Computed values

Compound & Symmetry & Case & Method & Result \\
\hline
HfTiAu$_2$ & P4mm & P = 5 GPa & LDA & density of states within about 0.2 eV of the Fermi level 0.493 states/eV per atom; mean Fermi velocity 4.554 10⁵ m/s \\
TiPdIrAu & I$\bar{4}$m2 & - & revTPSS & density of states within about 0.2 eV of the Fermi level 0.470 states/eV per atom; mean Fermi velocity 4.464 10⁵ m/s \\
SrAgLaIn & P4mm & - & r²SCAN & density of states within about 0.2 eV of the Fermi level 0.729 states/eV per atom; Drude plasma energy (mean over directions) 3.121 eV; Drude plasma energy (in the basal plane) 3.533 eV; Drude plasma energy (along c) 2.065 eV; resistivity times mean free path, ρλ (mean over directions) 19.96 10⁻¹⁶ Ω m²; resistivity times mean free path, ρλ (in the basal plane) 15.57 10⁻¹⁶ Ω m² \\
B2 WMo & Pm$\bar{3}$m & - & HSE & density of states within about 0.2 eV of the Fermi level 0.422 states/eV per atom; mean Fermi velocity 6.520 10⁵ m/s \\
ε-TiO & - & biaxial ε$_∥$ = +1.5%, (0001) plane & GGA-PBEsol & density of states within about 0.2 eV of the Fermi level 0.148 states/eV per atom; energy relative to the unstrained cell 6.440 meV/atom; mean in-plane stress, positive in tension 6.701 GPa \\
RuIrGe$_2$ & Pmc2$_1$ & - & GGA-PBEsol & density of states within about 0.2 eV of the Fermi level 0.416 states/eV per atom; shear modulus (Hill average) 92.39 GPa; Young's modulus (Hill average) 242.2 GPa; Poisson's ratio (Hill average) 0.311; longitudinal speed of sound in a polycrystal 5.209 km/s; transverse speed of sound in a polycrystal 2.731 km/s \\
W$_3$Sn & Pm$\bar{3}$n & - & HSE & density of states within about 0.2 eV of the Fermi level 0.463 states/eV per atom \\
In$_2$Ga$_3$As$_3$Bi$_2$ & R3m & - & r2SCAN+SOC & density of states within about 0.2 eV of the Fermi level 0.100 states/eV per atom \\
PtNiGe$_2$Si$_2$ & R$\bar{3}$m & - & GGA-PBEsol & density of states within about 0.2 eV of the Fermi level 0.336 states/eV per atom \\
orthorhombic B2 Cu1 Zr2 & Cmmm, no. 65 & same cell size and shape as Ti2CuB2 & HSE12s & density of states within about 0.2 eV of the Fermi level 0.286 states/eV per atom \\
NbWAl & Imma & - & r²SCAN & density of states within about 0.2 eV of the Fermi level 0.614 states/eV per atom \\
Ru2PdAl3 & Cmmm & - & GGA-PBEsol & density of states within about 0.2 eV of the Fermi level 0.229 states/eV per atom; shear modulus (Hill average) 118.5 GPa; Young's modulus (Hill average) 298.2 GPa; Drude plasma energy (mean over directions) 4.837 eV; resistivity times mean free path, ρλ (mean over directions) 16.27 10⁻¹⁶ Ω m²; Poisson's ratio (Hill average) 0.258 \\
IrLiIn$_2$ & Fm$\bar{3}$m & - & r²SCAN & density of states within about 0.2 eV of the Fermi level 0.348 states/eV per atom; mean Fermi velocity 9.409 10⁵ m/s; Drude plasma energy (mean over directions) 7.071 eV; resistivity times mean free path, ρλ (mean over directions) 9.724 10⁻¹⁶ Ω m² \\
WNbS$_2$Se$_2$ & P3m1 & - & r2SCAN+D3(BJ) & density of states within about 0.2 eV of the Fermi level 0.468 states/eV per atom \\
Sc$_2$AlP & Cmcm & - & HISS & density of states within about 0.2 eV of the Fermi level 0.273 states/eV per atom \\
Ti4CuAl3 & P3m1 & - & r2SCAN+SOC & density of states within about 0.2 eV of the Fermi level 0.813 states/eV per atom \\